Calculated properties

CuAu-type InGaAs<sub>2</sub>, V<sub>Ga</sub>–Sn<sub>In</sub> center, In and Ga in alternate (001) planes (the real alloy is mostly random), charge -2, atom: Sn with 4 As at 2.59 to 2.65 Å, part of the defect by r²SCAN ΔSCF (remark: such values missed their lab check, which had only other elements; one k-point can split like atoms by about 0.3 eV) => core-level Sn 3d binding-energy shift (relative to Sn on In's site at charge +1) -0.76 eV, initial-state part of the Sn 3d shift (relative to Sn on In's site at charge +1) -0.76 eV, final-state (screening) part of the Sn 3d shift (relative to Sn on In's site at charge +1) 0.00 eV
hexagonal BN, N<sub>B</sub>–N<sub>B</sub> center, at the measured lattice, charge -1, spin 1/2, about C1 symmetry, nucleus: B with 3 N at 1.45 to 1.48 Å, 2.49 Å from the atom with the most spin by r²SCAN on HSE06 geometries (remark: a lower, rearranged state exists) => quadrupole coupling eQVzz/h of ¹¹B 3.35 MHz, net spin on the atom (in its Voronoi cell) 0.040 electrons
fluorinated bixbyite Y2O3(111), with 3.1 F per nm², reaction YI* + F* + HI(g) → YI2* + HF(g) at a top Y atom (originally bonded to 3 O and 3 F), 1.94 nm² cell by r²SCAN+rVV10 (remark: not checked against measurements; a state may be metastable) => reaction energy of the ligand's uptake 0.28 eV
polar orthorhombic (Pca21) ZrO2 with Ti on 12.5% of the cation sites, (001) film at -2% biaxial strain, one quasi-random Zr28Ti4O64 cell, uniform polarization reversal through the tetragonal structure by r²SCAN+rVV10 (remark: not checked against measurements) => switching barrier 53.8 meV per formula unit, energy of the reversed state relative to the start, with the dopants left in place 2.7 meV per formula unit, spontaneous polarization (half the charge switched along c) 62.3 μC/cm²
amorphous ZrF<sub>4</sub> (a-ZrF<sub>4</sub>), reaction Zr* + 4 F* + PMe3(g) → Zr vacancy + ZrF4(PMe3)(g) at a top Zr atom (originally bonded to 6 F), cell area 1.39 nm² by HSE06-D3(BJ)//r²SCAN+rVV10 (remark: not checked against measurements; one site of one small amorphous model) => overall reaction energy per atom removed 1.82 eV
Cr-substituted wurtzite GaN (4.17% cation-site substitution), no applied stress, one SQS realization with cell contents Ga<sub>46</sub>Cr<sub>2</sub>N<sub>48</sub> by HSE06 on r²SCAN+rVV10 geometries (remark: this method missed its lab check) => computed band gap (counting any defect levels) 2.0 eV
HfZrO4 (space group Pc), F on O's site next to La on Hf's site, polar orthorhombic phase, Hf and Zr in alternate (001) planes, charge +1, spin 1/2, on the O site with 1 Hf and 2 Zr at a mean 2.11 Å, about C1 symmetry, nucleus: Zr with 7 O at 2.02 to 2.29 Å, 4.02 Å from the atom with the most spin by DD-PBE0 on HSE06 geometries (remark: a lower, rearranged state exists; the isotropic part lacks core polarization) => axial ⁹¹Zr hyperfine coupling b (A∥ = a + 2b) -5.61 MHz
Mo (space group Im-3m, #229), brittle cleavage along a (100) sheet of In solutes occupying Mo lattice sites, Γ_In = 2.52 nm⁻² (1 per 4 primitive 2D cells), cell charge q = 0, cleaved between atomic planes spaced by 1.58 Å by r²SCAN+rVV10 on r²SCAN geometries (remark: the same calculation in r2SCAN missed its lab check; r2SCAN probably overstates the clean faces' magnetism) => change in the relaxed work of separation per In atom (its segregation energy from the crystal to the new surface, negative if it embrittles) -2.98 eV, relative change in the relaxed work of separation (from the pure crystal's) -16.0 %
reaction Ru(chd)(CO)3* → Ru(chd)(CO)2* + CO* on Ru(10-11), chd: 1,3-cyclohexadiene by r²SCAN+rVV10//rev-vdW-DF2 (remark: this method puts whole depositions too far uphill) => reaction energy (each species adsorbed separately) -0.53 eV
Al<sub>3</sub>Sc (space group Pm-3m, #221), L1_2, 8 GPa constant pressure, tensile load along [111], other stress components relaxed, stress and strain referenced to the state under pressure by r2SCAN => transverse strain (along [1-10], at 30% tensile strain) -2.2 %, transverse strain (along [1-10], at 32.5% tensile strain) -2.3 %, transverse strain (along [1-10], at 35% tensile strain) -2.3 %
polar orthorhombic (Pca21) Hf<sub>0.5</sub>Zr<sub>0.5</sub>O<sub>2</sub> with Sn on 6.25% of the cation sites, uniform switching with polar-spacer interchange, (111) film, ε<sub>biax</sub> = 0%, one quasirandom Hf<sub>15</sub>Zr<sub>15</sub>Sn<sub>2</sub>O<sub>64</sub> cell by r²SCAN+rVV10 (remark: not checked against measurements; another path to the same state is lower) => switching barrier 73.7 meV per formula unit
interstitial Mn in fluorinated silica glass (SiOF) containing 7% F, charge: 0, configurational average over supercells by r2SCAN (remark: not checked against measurements; the glass is a bond-switching model; charge or spin leaves the guest in some cells) => barrier to migrate 10 Å from its lowest site 2.28 eV
barium and tungsten co-doped tetragonal-phase Hf<sub>0.5</sub>Zr<sub>0.5</sub>O<sub>2</sub> (P42/nmc), at 6.25% and 6.25% of cation sites, respectively, no applied stress, one SQS realization with cell contents Hf<sub>14</sub>Zr<sub>14</sub>Ba<sub>2</sub>W<sub>2</sub>O<sub>64</sub> by r²SCAN+rVV10 (remark: not checked against measurements; the tetragonal cell is distorted, and is tetragonal only on average) => Hill bulk modulus 186 GPa, Hill shear modulus 53 GPa
hydroxyl-terminated wurtzite ZnO(0001) with bridging OH at a surface density of 5.6 nm⁻², Ta atom (in Cl4Ta; bonded to 4 Cl, and to 2 O of the surface) of reacted TaCl5 (split into Cl4Ta (on O and Zn) and Cl (on Zn)), surface concentration Γ = 0.92 nm⁻² by HSE06 ΔSCF on r²SCAN+rVV10 geometries (remark: its lab check passed, but had no case like this; the slab has an unscreened polarization field; the slab's own field lowers the top's lines by roughly 0.2 eV against the substrate's; its calibration, in a metal, may not carry over; other products may be lower; less sure, as electrons probably drifted into a level that the hole pulls down; less sure for a transition metal in a compound) => core-level Ta 4f7/2 binding energy (from the vacuum level of the adsorbate-free surface, calibrated to one measured line) 29.60 eV
WSi<sub>2</sub> (space group I4/mmm, #139), bound S–vacancy pair, with the vacancy on the Si site,, S adjacent to 5 W and 9 Si by r2SCAN => shortest S-W distance 2.55 Å, shortest S-Si distance 2.62 Å, distance of S from the nearest ideal Si site (a vacated one) 0.05 Å
β-phase Si<sub>3</sub>N<sub>4</sub>(0001) (areal densities: OH 6.0 nm⁻², NH 6.0 nm⁻²), ordered monolayer of the silanetriol C12H28O3Si (O-H* + R-Si(OH)3 → O-Si(OH)2R* + H2O, R = dodecyl) by optB88-vdW on rev-vdW-DF2 geometries (remark: not checked against measurements; the silanes aren't cross-linked; the uncoated surface has a lower, rebuilt form; a small difference, which magnifies errors) => reaction energy per added molecule (on going from 2.00 to 4.00 per nm², negative if favourable) -1.5 eV
ZrB2 (space group P6/mmm), Na on Zr's site, rich limits set by the pure elements or spontaneous vacancies, ignoring other compounds by RPBE on r²SCAN geometries (remark: not checked against measurements; may not be converged with the cell's size) => solution energy (Zr-rich, Na from bulk Na) 4.32 eV, solution energy (B-rich, Na from bulk Na) 1.34 eV
tetragonal SrTiO3 (space group I4/mcm), Mn on Ti's site, charge -1, spin 2, about C1 symmetry, nucleus: O with 1 Ti at 1.83 Å, 1 Mn at 2.09 Å and 4 Sr at 2.65 to 2.82 Å, 2.09 Å from the atom with the most spin, mean of 2 alike by PBEsol on HSE06 geometries (remark: some of the distortion may be the host's own) => isotropic ¹⁷O hyperfine coupling a -16.5 MHz, axial ¹⁷O hyperfine coupling b (A∥ = a + 2b) -1.87 MHz, quadrupole coupling eQVzz/h of ¹⁷O -0.41 MHz, net spin on the atom (in its Voronoi cell) 0.072 electrons
amorphous oxide of In and Zn in the atomic ratio 5:1, O atom (bonded to 4 In; 2.61 Å from the defect) at interstitial H (charge +1; as a hydroxyl; nearest metals Zn at 2.4 Å, In at 2.6 Å, Zn at 2.7 Å, In at 2.7 Å and In at 2.8 Å) by HSE06 on r²SCAN geometries (remark: such values missed their lab check; a learned potential made the glass) => quadrupole coupling C_Q of ¹⁷O 3.80 MHz
rhombohedral LaAlO<sub>3</sub>, In<sub>Al</sub> by HSE06 => distance from the In atom to its nearest neighbour, O (charge +1) 2.05 Å, displacement of the In atom from the lattice site (charge +1) 0.03 Å, distance from the In atom to its nearest neighbour, O (charge 0) 2.06 Å, displacement of the In atom from the lattice site (charge 0) 0.00 Å
CuAl (space group C2/m, #12), V<sub>Cu</sub>–F<sub>i</sub> center, Cu vacancy on Wyckoff 4i, NN Al at 2.38 Å, β = 125° by PBEsol (remark: not checked against measurements; a lower pair with a displaced host atom isn't counted) => formation energy relative to that of F's most stable site (extreme Cu-rich limit, where a native defect costs no energy) 0.00 eV, formation energy relative to that of F's most stable site (extreme Al-rich limit, where a native defect costs no energy) 0.00 eV, formation energy relative to that of F's most stable site (chemical potentials midway between their two extremes) 0.00 eV
the reaction SiH3Cl* → SiH2Cl* + H* on Si-terminated NbSi2(10-12) precovered with 7.8 CH3 per nm², 1.53 nm² cell by r²SCAN+rVV10//rev-vdW-DF2 (remark: not checked against measurements; the surface itself rearranges; the layer rearranges into a higher form than its reference, and a lower one may exist; may include a further rebuilding of the surface) => reaction energy (each species adsorbed separately) -0.45 eV
Pd_Ti in Ti(0001) (site depth 2.2 Å) by BEEF-vdW on rescaled rev-vdW-DF2 geometries (remark: the same calculation in rev-vdW-DF2 missed its lab check on pure metals; magnetic, but relaxed without spin) => substitution energy (Pd taken from solid Pd, Ti returned to solid Ti) -0.50 eV, segregation energy (from the like site 4.5 Å deep, negative if this site is favored) 0.36 eV
solid Dy(hfac)3(C4H6N2)2 (C4H6N2 has SMILES Cn1ccnc1), molecular crystal, space group C2/c, 2 formula units per primitive cell, an ordered model of a disordered crystal by rev-vdW-DF2 (remark: the volume may be wrong, to judge by measurements) => density 1.941 g/cm³, lattice constant along the unique axis 10.626 Å, lowest optical phonon wavenumber at Γ 13 cm-1